Computed values

(11-20) ordered Hg0.8Zn0.2Se0.4Te0.6 surface (R3m), 8.9 Å thick layer by r2SCAN -> CBM depth below vacuum 4.27 eV
(0001) hexagonal potassium bismuthide surface (P63/mmc), 10.9 Å thick layer by HISS+SOC -> CBM depth below vacuum 1.92 eV
(11-20) NaCuBrI surface (P3m1), 6.5 Å thick layer by PBEsol -> CBM depth below vacuum 2.93 eV
(110) ordered AlP0.5Sb0.5 surface (Pmc21), 10.6 Å thick layer by r2SCAN -> CBM depth below vacuum 3.80 eV
AsP3, Te substituting for As in a sheet, 1 in 12 by HSE12s (remark: doubtful) -> CBM depth below vacuum 4.22 eV
(100) ordered In0.4Al0.6Sb surface (Imm2), 8.9 Å thick layer by PBEsol -> CBM depth below vacuum 4.04 eV
(11-20) ordered MgSe0.5Te0.5 surface (R-3m), 8.0 Å thick layer by HISS -> CBM depth below vacuum 3.44 eV
(010) IrAsTe surface (Pca21), 6.2 Å thick layer by r2SCAN -> CBM depth below vacuum 4.35 eV
ZrGe2O6, thin (10-11)-oriented layer, ~12 Å thick, indexed on the ordered crystal's axes, outermost O replaced by Se by HSE06 -> CBM depth below vacuum 3.31 eV
ordered Hf0.8Zr0.2Se2 (C2/m), 2D sheet, number of layers: 1 by LDA -> CBM depth below vacuum 5.29 eV
CsKNa2Te2 (P-3m1), (10-10) surface, 9.3 Å film by PBEsol -> CBM depth below vacuum 2.61 eV
RuFeP4 (P2/m), (110) surface, 9.7 Å film by HISS -> CBM depth below vacuum 4.89 eV
Pb3Sn2Se5, thin (010)-oriented layer, roughly 9 Å in thickness, a {100} face of the cubic parent, outermost tin substituted with germanium by HSE06 -> CBM depth below vacuum 3.76 eV
(010) ScBi3O6 surface (P21/c), 9.2 Å thick layer by r2SCAN -> CBM depth below vacuum 2.96 eV
(100) MgGaNO surface (Pca21), 8.4 Å thick layer by HSE06 -> CBM depth below vacuum 2.84 eV
Hf2TiSe6, 2D sheet by HSE06 -> CBM depth below vacuum 5.01 eV
Cs2Ga3 (I4/mmm), (101) surface, 5.8 Å film by PBEsol -> CBM depth below vacuum 1.27 eV
(100) LuVO3 perovskite surface, 11.1 Å thick layer by HSE06 -> CBM depth below vacuum 2.42 eV
(010) ordered In0.25Al0.75As0.75Sb0.25 surface (Cm), 10.4 Å thick layer by PBEsol -> CBM depth below vacuum 4.44 eV
Bi2Se2Te, S substituting for Se (3-fold site) in a sheet, 12.5% S by r²SCAN+D4 (remark: doubtful) -> CBM depth below vacuum 4.39 eV
(100) ordered SrSe0.8Te0.2 surface (I4/m), 5.0 Å thick layer by GAM -> CBM depth below vacuum 2.30 eV
(010) ordered Mg0.5Zn0.5S surface (Pmc21), 20.3 Å thick layer by sX-LDA -> CBM depth below vacuum 3.50 eV
AcOBr (actinium oxybromide) (P4/nmm), (100) surface plane, 10.7 Å thick layer by r²SCAN+D3(BJ)-ATM -> CBM depth below vacuum 1.24 eV
(010) Ba2SiO2S2 surface (P21/m), 12.1 Å thick layer by PBEsol -> CBM depth below vacuum 2.26 eV
MnPt3O8, 2D sheet by HISS -> CBM depth below vacuum 5.86 eV
CaWO4 (I41/a), (101) surface, 4.7 Å film by HSE06 -> CBM depth below vacuum 1.79 eV
LaScO3 (lanthanum scandate) (P21/m), (001) surface plane, 12.8 Å thick layer by LDA -> CBM depth below vacuum 2.21 eV
In2HfO5, (001) film, about 11 Å thick (on the ordered crystal's own axes), with Ga for the outermost In by HSE06 -> CBM depth below vacuum 4.07 eV
EuH2 (Pnma), (010) surface, 5.4 Å film by PBEsol+U+SOC -> CBM depth below vacuum 1.27 eV
SrHOCl (P63mc), (11-20) surface, 4.1 Å film by AM05 -> CBM depth below vacuum 0.97 eV
(010) La2YScO6 surface (P21/c), 8.9 Å thick layer by HSE06 -> CBM depth below vacuum 1.77 eV
ordered Cd0.5Zn0.5S, thin (110)-oriented layer, ~10 Å slab cut parallel to {21-30} of the hexagonal parent structure, with Te occupying the outermost S sites by r2SCAN -> CBM depth below vacuum 4.01 eV